DFT results

crystal, space group, system, theory, remark, formation energy [eV/atom], observed
InB3N2P2, P3m1, -, GGA-PBEsol, -, -0.1, -
KPS3, No. 12, -, PET-OMat-S (machine-learned potential), -, -0.7, -
θ-Al2Cu, -, -, r²SCAN, doubtful: it includes the strain energy of another functional's geometry, -0.2, formation enthalpy = -9.75 kcal/mol (298 K)
FeCo3PtNi3, No. 115, -, PET-OMat-S (machine-learned potential), -, 0.0, -
Ga6PAs5, No. 8, -, LDA, doubtful: it includes the strain energy of another functional's geometry, -0.3, -
SnGe3Se3Te, No. 123, -, GGA-PBEsol, -, -0.2, -
ZrSn3S8, No. 164, -, LDA, doubtful: it includes the strain energy of another functional's geometry, -0.8, -
AsNbO4, No. 63, -, r²SCAN+rVV10, doubtful: it includes the strain energy of another functional's geometry, -2.2, -
TaNbP2, No. 44, Imm2 order with 33% unlike pairs, GGA-PBE, -, -1.0, -
InScO3, P3m1, -, PBE+D3(BJ), -, -2.4, -
CoNi3B2, No. 5, -, MACE-MPA-0 (machine-learned potential), -, -0.3, -
SnTe, No. 62, -, LDA, doubtful: it includes the strain energy of another functional's geometry, -0.2, "SnTe (cubic, Fm-3m): formation enthalpy = -61.1 kJ/mol"
CaCdI4, C2/m, -, r²SCAN, doubtful: it includes the strain energy of another functional's geometry, -1.4, -
Ba3Zr2TiO9, P4/mmm, -, GGA-PBEsol, -, -3.3, -
In3O4Cl, No. 123, -, GGA-PBE, -, -1.2, -
FeCoPt, P3m1, -, PET-OMat-S (machine-learned potential), -, 0.0, -
delta′-NbN, P63/mmc, started as P63/mmc, LDA, doubtful: it includes the strain energy of another functional's geometry, -1.6, NbN (phase not stated): formation enthalpy = -56.2 kcal/mol (298 K)
SnSi3Ge4, Pmm2, -, LDA, doubtful: it includes the strain energy of another functional's geometry, 0.0, -
PdAgSn8, No. 21, -, TPSS, doubtful: it includes the strain energy of another functional's geometry, -0.2, -
SrPbZr2S6, No. 25, -, r²SCAN, -, -1.6, -
WV6N7, No. 148, -, MS2, doubtful: it includes the strain energy of another functional's geometry, -0.9, -
CdZnGeO4, No. 74, -, PBE+D3(BJ), doubtful: it includes the strain energy of another functional's geometry, -1.4, -
W2NbVS8, No. 25, -, MACE-MPA-0 (machine-learned potential), doubtful: it includes the strain energy of another functional's geometry, -0.8, -
Sn2Pb3CGe4, No. 44, -, GGA-PBEsol, -, 0.5, -
Ti3CoSi8, No. 221, -, GGA-PBE, -, -0.1, -
InAlGa2O6, No. 8, -, LDA, doubtful: it includes the strain energy of another functional's geometry, -2.3, -
Ta3Mo3ZnGe, No. 146, -, PET-OMAD-S (machine-learned potential), -, -0.1, -
Ta5Nb, No. 47, -, GGA-PBE, -, 0.2, -
InSc3O6, No. 146, -, GGA-PBEsol, -, -3.1, -
HfVS3Se, -, sheet, GGA-PBEsol, doubtful, -1.2, -
KBaInP2, No. 115, -, PET-OMAD-S (machine-learned potential), -, -0.3, -
PdRuSi2, Pmc21, -, GGA-PBE, -, -0.6, -